## RhSn4 (I41/acd), (110) surface, 6.6 Å film
hybrid DFT (HSE06) results
mean density of states in a window of roughly ±0.2 eV centred on EF: 0.462 states/eV per atom

## BaSi4O9 (P-6c2), In substituting for Si (6-fold site), 1 in 8
TASK results
reflectance (589 nm): 2.816 %
index of refraction at 589 nm: 1.396
absorption index k at 589 nm: 0.070
index of refraction at 193 nm: 1.630
absorption index k at 193 nm: 0.001

## monoclinic AuCaGa(0 0 1) (C2/m, monoclinic), 10.7 Å thick layer
r2SCAN+SOC results
mean density of states in a window of roughly ±0.2 eV centred on EF: 0.383 states/eV per atom

## orthorhombic PdV4(1 0 0) (Fmmm, orthorhombic), 9.2 Å thick layer
hybrid DFT (HSE06) results
calculated E_gap: 0.0 eV

## NbCrSi (P-62m)
HSEsol results
calculated E_gap: 0.0 eV

## hexagonal Al5Co2 (P6_3/mmc, hexagonal)
OFR2 results
remark: doubtful: it includes the strain energy of another functional's geometry
formation energy: -0.5 eV per atom
measured: formation enthalpy = -70 kcal/mol (hexagonal)

## tetragonal tin (P4_32_12, tetragonal)
hybrid DFT (HSE06) results
optical absorption threshold at 10 per micron: 1.064 eV
reflectance (589 nm): 62.51 %
index of refraction at 589 nm: 5.396
absorption index k at 589 nm: 4.083
index of refraction at 193 nm: 0.661
absorption index k at 193 nm: 2.262
measured: Sn (I41/amd): refractive index = 1.48 (at 589 nm, reflected light polarization)

## Rh4CoGa5 (P4/mmm)
PET-OMat-S (machine-learned potential) results
lowest zone-center optical phonon frequency (negative if imaginary): 53.08 cm-1

## NbWIrO9 (P3), neutral O vacancy (next to 1 Nb and 1 W), 36-atom cell, from the pure elements
DFT (r2SCAN) results
energy of formation: 0.3 eV

## monoclinic AlGaMgO4 (C2/m, monoclinic), neutral missing Ga atom (v_Ga), 42-atom cell, chemical potentials of the pure elements
DFT-PBEsol results
energy of formation: 8.5 eV

## IrCoAl2, (110) film, about 10 Å thick
DFT-PBEsol results
total magnetic moment per atom: 0.0 μB/atom

## tetragonal Cu4S4Zr (I-42m, tetragonal)
MACE-MPA-0 (machine-learned potential) results
Voigt–Reuss–Hill shear modulus: 35.65 GPa
Hill Young's modulus EH: 91.24 GPa
C11: 119.5 GPa
C12: 42.36 GPa
C13: 48.21 GPa
C33: 104.7 GPa

## monoclinic AsBa2NZn (P2_1/m, monoclinic), neutral As interstitial (As_i), 30-atom cell, chemical potentials of the pure elements
DFT-PBEsol results
energy of formation: 1.4 eV

## rhombohedral AlAs2In3Sb2 (R3m, rhombohedral)
SOGGA results
compression modulus: 52 GPa

## triclinic MnO5SiZn (P-1, triclinic), Ta incorporated on the Mn sublattice (Ta_Mn) (site 1 of 2), substitution level 1/4
PBEsol+DMFT results
remark: not the ground state
max. long-lived d moment (PM state): 3.452 Bohr magnetons
largest instantaneous d-shell magnetic moment: 3.588 Bohr magnetons

## hexagonal ClHOSr(11-20) (P6_3mc, hexagonal), 10.3 Å thick layer
AM05 results
remark: doubtful: it includes the strain energy of another functional's geometry
surface energy γ: 0.5 J m-2

## monoclinic Bi5S3SbTe6 (Cm, monoclinic), freestanding sheet, layer number N = 1
r2SCAN+D3(BJ)+SOC results
cleavage energy: 0.3 J m-2

## monoclinic SSb2SeTe (Pm, monoclinic)
HSE06+D3 results
lattice parameter a: 7.156 Å
lattice parameter b: 4.047 Å
unit-cell edge length c: 10.08 Å
volumetric mass density: 5.601 g/cm^3
mean nearest-neighbor separation: 2.693 Å
conventional unit cell angle β: 101.6 deg

## Mg2Pd3Sn3 (P63/mcm), Cd substituting for Mg, 1 in 8
DFT-PBEsol results
substitution energy E_sub: 0.5 eV

## orthorhombic AlGeTe3 (Cmc2_1, orthorhombic), freestanding sheet, layer number N = 1
rev-vdW-DF2 results
cleavage energy: 0.3 J m-2

## orthorhombic Bi2HfMgPt2 (Fdd2, orthorhombic), Zr incorporated on the Hf sublattice (Zr_Hf), substitution level 1/4
SOGGA results
remark: doubtful: it includes the strain energy of another functional's geometry
substitution energy E_sub: -0.2 eV

## MgRh2Si (Fm-3m)
r2SCAN-L results
mean density of states in a window of roughly ±0.2 eV centred on EF: 0.339 states/eV per atom
⟨vF⟩: 4.450 10⁵ m/s

## PbAt2 (P63mc), sheet, 1 layer
rVV10 results
formation energy: -0.6 eV per atom

## monoclinic Al2In2N5Sc (Cm, monoclinic), neutral missing Al atom (v_Al) (site 2 of 2), 30-atom cell, chemical potentials of the pure elements
SOGGA results
remark: doubtful: it includes the strain energy of another functional's geometry
energy of formation: 7.1 eV